{"formula": "MnGeN2", "sg": "P-4m2", "xc": "DFT (PBEsol)", "formation energy [eV atom⁻¹]": -0.19}
{"formula": "CsMgPdF₅", "sg": "Pnma", "xc": "r2SCAN+rVV10", "theoretical band gap [eV]": 1.26}